{"compound": "N4Sn3", "space_group": "P31c", "system": "+2.4% [1-100] uniaxial strain", "method": "DFT (PBEsol)", "average lateral strain [%]": -0.784}
{"compound": "Nd2CuO4", "space_group": "I4/mmm", "system": "+1.5% uniaxial strain along [001]", "method": "DFT-LDA", "average lateral strain [%]": -0.234}
{"compound": "Al2EuSi2", "space_group": "P-3m1", "system": "+0.5% [0001] uniaxial strain", "method": "DFT (PBE)", "average lateral strain [%]": -0.099}
{"compound": "NbSSe", "space_group": "P-6m2", "system": "+1.5% [1-100] uniaxial strain", "method": "PBE+D3(BJ)", "average lateral strain [%]": -0.340}
{"compound": "AgIn", "space_group": "P3m1", "system": "+1.6% [0001] uniaxial strain", "method": "r2SCAN meta-GGA", "average lateral strain [%]": -0.681}
{"compound": "Pb3S2Se", "space_group": "P-3m1", "system": "-0.75% [11-20] uniaxial strain", "method": "DFT (PBEsol)", "average lateral strain [%]": 0.253}
{"compound": "beta-NiZn", "space_group": "Pm-3m", "system": "-3.6% uniaxial strain along [001]", "method": "DFT (PBE)", "remark": "doubtful", "average lateral strain [%]": 1.832}
{"compound": "MoN4NbTi2", "space_group": "P3m1", "system": "-0.5% [1-100] uniaxial strain", "method": "DFT (PBE)", "average lateral strain [%]": 0.132}
{"compound": "CoIrRu", "space_group": "P3m1", "system": "+1% [11-20] uniaxial strain", "method": "DFT (PBEsol)", "average lateral strain [%]": -0.230}
{"compound": "Mn2Fe2PtNi5", "space_group": "P4mm", "system": "+0.5% uniaxial strain along [001]", "method": "DFT (PBE)", "average lateral strain [%]": -0.219}
{"compound": "LiNbS3", "space_group": "R-3", "system": "-0.75% uniaxial strain along [1-100]", "method": "DFT (PBEsol)", "average lateral strain [%]": 0.210}
{"compound": "HfMo3N6Nb2", "space_group": "P3m1", "system": "-3% [1-100] uniaxial strain", "method": "r2SCAN meta-GGA", "average lateral strain [%]": 0.779}
{"compound": "Co2Ir", "space_group": "P3m1", "system": "-1% [1-100] uniaxial strain", "method": "DFT (PBE)", "average lateral strain [%]": 0.269}
{"compound": "Ba3N2O12Si6", "space_group": "P-3", "system": "+1% [1-100] uniaxial strain", "method": "r2SCAN meta-GGA", "average lateral strain [%]": -0.262}
{"compound": "HfZrSe4", "space_group": "I-4m2", "system": "-3% uniaxial strain along [001]", "method": "DFT (PBEsol)", "average lateral strain [%]": 0.160}
{"compound": "Bi5Sb3", "space_group": "R3m", "system": "-0.8% [11-20] uniaxial strain", "method": "r2SCAN meta-GGA", "average lateral strain [%]": 0.310}